PBEsol run on RuTi2Hf [P4/mmm, #123] finished: formation energy from the elements = -0.35 eV per atom